Computed values

DFT-HSE06 run on TiV2Si6 (001) surface in C222, t_film = 12.8 Å finished: E_vac − E_F = 4.2 eV
DFT-r2SCAN run on Rh14CuAl in P4/mmm, neutral missing rhodium atom (site 5 of 5), cell size N_atoms = 32 finished: electronic density of states near the Fermi level (within about 0.4 eV) = 1.263 states/eV per atom
PET-OMAD-S (machine-learned potential) run on Cd3Zn2S2Te3 in Imm2, (100) surface, 8.6 Å film finished: γ_surf = 0.3 J/m²
DFT-r2SCAN run on Ge2CSn3Si2 in Cm finished: theoretical density = 5.222 g/cm^3, average nearest-neighbor distance ⟨d_NN⟩ = 2.226 Å, lattice parameter a = 7.988 Å, b-axis lattice constant = 8.071 Å, length of lattice vector c = 6.852 Å, β (conventional cell) = 124.9 degrees
vdW-DF-cx run on Zr3GeO8 in I-42m, platinum on the zirconium site (4-fold site), 1/12 substitution (remark: doubtful: it includes the strain energy of another functional's geometry) finished: energy of substitution = 10.6 eV
PBEsol+SOC run on CrRh4 (110) surface in I4/m, t_film = 4.2 Å finished: net spin moment = 0.4 μB/atom
DFT-PBEsol run on MgHgZn2Te4 (11-20) surface in P3m1, t_film = 8.8 Å finished: ionization potential (IP) = 5.3 eV
DFT-PBEsol run on HfFeIr2Ni2Ga2 in P-4m2 finished: electronic density of states near the Fermi level (within about 0.4 eV) = 0.616 states/eV per atom, degree of spin polarisation around E_F = -41.76 %, maximum local spin moment = 2.436 μ_B
r²SCAN-L run on CoCuAl12 in Cmmm finished: electronic density of states near the Fermi level (within about 0.4 eV) = 0.385 states/eV per atom
DFT-HSE06 run on Mg3Ag2Ga9 in C2/m, indium on the silver site, 1/4 substitution finished: electronic density of states near the Fermi level (within about 0.4 eV) = 0.284 states/eV per atom
DFT-HSE06 run on G-phase MnAl12, iron on the manganese site, 1/4 substitution finished: energy of substitution = -0.3 eV
r²SCAN+rVV10+SOC run on ZrTaN3 (001) surface in Pnma, t_film = 12.0 Å finished: γ_surf = 3.3 J/m²
DFT-PBEsol run on Fe4Al3, film, in (001) orientation,, parent-cubic {100} orientation, with a thickness of about 10 Å finished: lattice parameter a = 2.941 Å, average nearest-neighbor distance ⟨d_NN⟩ = 2.459 Å, thickness between the outermost atoms = 8.032 Å
DFT-HSE06 run on Co3Pt2Ni4 in C2/m, (100) surface, 11.4 Å film finished: computed electronic band gap = 0.0 eV
HSEsol run on Sc2InS in R-3m finished: electronic density of states near the Fermi level (within about 0.4 eV) = 0.378 states/eV per atom
PET-OMat-S+D3(BJ) (machine-learned potential) run on BiAs3Se6 in P2_1/m, bromine on the selenium site (site 2 of 6), 1/24 substitution finished: energy of substitution = -0.6 eV